Computed values

* (2×2)-O/Ru(0001) (0.25 ML, hcp hollow), N atom (bonded to 2 C and Mo, and to Ru of the surface; one of 2 alike) of intact adsorbed Mo(NtBu)2(NMe2)2, surface coverage 0.57 nm⁻²: r²SCAN ΔSCF on r²SCAN+rVV10 geometries (remark: its lab check passed, but had no case like this) core-level N 1s binding energy (from the Fermi level, calibrated to one measured line) 397.96 eV
* pristine GaN (10-10) facet, surface N atom (bonded to 3 Ga, and to Ge of the adsorbate; level with the adsorbate-free surface's top heavy atom) beside reacted GeH4 (split into GeH3 (on N) and H (on Ga)), surface coverage 1.01 nm⁻²: HSE06 ΔSCF on r²SCAN+rVV10 geometries (remark: its lab check passed, but had no case like this; other products may be lower) core-level N 1s binding energy (from the vacuum level of the adsorbate-free surface, calibrated to one measured line) 402.38 eV, core-level N 1s binding-energy shift (relative to the substrate's own line) 0.59 eV